| Crystal | Space group | Case | Method | Density of states within about 0.4 eV of the Fermi energy [states/eV per atom] |
|---|---|---|---|---|
| Ir₇Pt | No. 2 | gold-on-platinum substitution (AuPt), on 1 of 4 sublattice sites | PBE | 1.089 |